{"formula": "Pd2Si", "sg": "P-62m", "case": "free-standing 0.96 nm diameter [2-1-10] nanowire, 33 atoms per repeat, as Pd22Si11, 300 K, current along the wire", "xc": "RPBE on rescaled r²SCAN geometries", "remark": "not checked against measurements; partly reconstructed from the ideal cut; very sensitive to the Fermi level", "ballistic conductance [G₀]": 3.50, "ballistic conductance normalised to cross-sectional area [×10¹⁵ S/m²]": 0.366, "ballistic G/A as a fraction of the bulk value": 1.02, "conductivity normalised by its bulk value at the same constant τ": 0.355}
{"formula": "platinum dialuminide", "sg": "Fm-3m", "case": "unsupported nanowire of diameter 1.15 nm with its axis along [100], made, 36 atoms per repeat, as Al24Pt12, 300 K, current along the wire", "xc": "RPBE on rescaled r²SCAN geometries", "remark": "not checked against measurements; partly reconstructed from the ideal cut", "ballistic conductance [G₀]": 5.87, "ballistic conductance normalised to cross-sectional area [×10¹⁵ S/m²]": 0.424, "ballistic G/A as a fraction of the bulk value": 0.472, "conductivity normalised by its bulk value at the same constant τ": 0.238}
{"formula": "tantalum mononitride", "sg": "Fm-3m", "case": "unsupported nanowire of diameter 1.02 nm with its axis along [110], made, 24 atoms per repeat, as Ta12N12, 300 K, current along the wire", "xc": "RPBE on rescaled r²SCAN geometries", "remark": "not checked against measurements", "ballistic conductance [G₀]": 4.67, "ballistic conductance normalised to cross-sectional area [×10¹⁵ S/m²]": 0.433, "ballistic G/A as a fraction of the bulk value": 0.268, "conductivity normalised by its bulk value at the same constant τ": 0.163, "relative contribution of the majority spin channel to the total ballistic conductance [%]": 57}
{"formula": "tantalum disilicide", "sg": "P6_222", "case": "unsupported nanowire of diameter 0.83 nm with its axis along [2-1-10], made, 18 atoms per repeat, as Ta6Si12, 300 K, current along the wire", "xc": "r2SCAN", "remark": "not checked against measurements; partly reconstructed from the ideal cut", "ballistic conductance [G₀]": 3.35, "ballistic conductance normalised to cross-sectional area [×10¹⁵ S/m²]": 0.478, "ballistic G/A as a fraction of the bulk value": 1.28, "conductivity normalised by its bulk value at the same constant τ": 1.40}
{"formula": "Re", "sg": "P63/mmc", "case": "free-standing 0.74 nm diameter [2-1-10] nanowire, 8 atoms per repeat, 300 K, current along the wire", "xc": "RPBE on rescaled r²SCAN geometries", "remark": "not checked against measurements; partly reconstructed from the ideal cut", "ballistic conductance G with a rigid -0.2 eV shift of the Fermi level [G₀]": 7.64, "ballistic conductance G with a rigid -0.1 eV shift of the Fermi level [G₀]": 6.58, "ballistic conductance G with a rigid +0.1 eV shift of the Fermi level [G₀]": 7.09, "ballistic conductance G with a rigid +0.2 eV shift of the Fermi level [G₀]": 7.45}
{"formula": "palladium monosilicide", "sg": "Pnma", "case": "unsupported nanowire of diameter 0.97 nm with its axis along [100], made, 28 atoms per repeat, as Pd14Si14, 300 K, current along the wire", "xc": "PBEsol + non-self-consistent spin-orbit coupling on rescaled r²SCAN geometries", "remark": "not checked against measurements; partly reconstructed from the ideal cut", "ballistic conductance [G₀]": 3.09, "ballistic conductance normalised to cross-sectional area [×10¹⁵ S/m²]": 0.327, "ballistic G/A as a fraction of the bulk value": 0.544, "conductivity normalised by its bulk value at the same constant τ": 0.385}
{"formula": "cobalt metal", "sg": "Fm-3m", "case": "unsupported nanowire of diameter 1.27 nm with its axis along [110], made, 30 atoms per repeat, 300 K, current along the wire", "xc": "r²SCAN on rescaled PBEsol geometries", "remark": "not checked against measurements", "ballistic conductance G with a rigid -0.2 eV shift of the Fermi level [G₀]": 19.8, "ballistic conductance G with a rigid -0.1 eV shift of the Fermi level [G₀]": 21.0, "ballistic conductance G with a rigid +0.1 eV shift of the Fermi level [G₀]": 20.6, "ballistic conductance G with a rigid +0.2 eV shift of the Fermi level [G₀]": 20.3}
{"formula": "titanium disilicide", "sg": "Fddd", "case": "unsupported nanowire of diameter 2.03 nm with its axis along [100], made, with a the shortest axis and c the longest, 111 atoms per repeat, as Ti37Si74, 300 K, current along the wire", "xc": "PBEsol on rescaled r²SCAN geometries", "remark": "not checked against measurements", "ballistic conductance G with a rigid -0.2 eV shift of the Fermi level [G₀]": 22.0, "ballistic conductance G with a rigid -0.1 eV shift of the Fermi level [G₀]": 21.1, "ballistic conductance G with a rigid +0.1 eV shift of the Fermi level [G₀]": 20.2, "ballistic conductance G with a rigid +0.2 eV shift of the Fermi level [G₀]": 18.9}
{"formula": "vanadium disilicide", "sg": "P6_222", "case": "unsupported nanowire of diameter 0.82 nm with its axis along [0001], made, 27 atoms per repeat, as V9Si18, 300 K, current along the wire", "xc": "r2SCAN", "remark": "not checked against measurements; magnetic here, unlike the bulk, perhaps spuriously", "ballistic conductance G with a rigid -0.2 eV shift of the Fermi level [G₀]": 1.22, "ballistic conductance G with a rigid -0.1 eV shift of the Fermi level [G₀]": 1.38, "ballistic conductance G with a rigid +0.1 eV shift of the Fermi level [G₀]": 1.36, "ballistic conductance G with a rigid +0.2 eV shift of the Fermi level [G₀]": 1.25}
{"formula": "Mo3Al", "sg": "Pm-3n", "case": "unsupported nanowire of diameter 0.97 nm with its axis along [100], made, 24 atoms per repeat, as Al6Mo18, 300 K, current along the wire", "xc": "PBEsol on rescaled r²SCAN geometries", "remark": "not checked against measurements; functionals differ widely on its moments", "ballistic conductance [G₀]": 6.22, "ballistic conductance normalised to cross-sectional area [×10¹⁵ S/m²]": 0.664, "ballistic G/A as a fraction of the bulk value": 1.19, "conductivity normalised by its bulk value at the same constant τ": 0.809, "relative contribution of the majority spin channel to the total ballistic conductance [%]": 58}
{"formula": "diplatinum silicide", "sg": "I4/mmm", "case": "unsupported nanowire of diameter 0.63 nm with its axis along [001], made, 12 atoms per repeat, as Pt8Si4, 300 K, current along the wire", "xc": "RPBE on rescaled r²SCAN geometries", "remark": "not checked against measurements", "ballistic conductance G with a rigid -0.2 eV shift of the Fermi level [G₀]": 1.86, "ballistic conductance G with a rigid -0.1 eV shift of the Fermi level [G₀]": 2.03, "ballistic conductance G with a rigid +0.1 eV shift of the Fermi level [G₀]": 2.66, "ballistic conductance G with a rigid +0.2 eV shift of the Fermi level [G₀]": 1.85}
{"formula": "hafnium disilicide", "sg": "Cmcm", "case": "unsupported nanowire of diameter 0.47 nm with its axis along [100], made, 4 atoms per repeat, as HfSi3, 300 K, current along the wire", "xc": "RPBE on rescaled r²SCAN geometries", "remark": "not checked against measurements", "ballistic conductance G with a rigid -0.2 eV shift of the Fermi level [G₀]": 3.94, "ballistic conductance G with a rigid -0.1 eV shift of the Fermi level [G₀]": 2.60, "ballistic conductance G with a rigid +0.1 eV shift of the Fermi level [G₀]": 1.92, "ballistic conductance G with a rigid +0.2 eV shift of the Fermi level [G₀]": 1.54}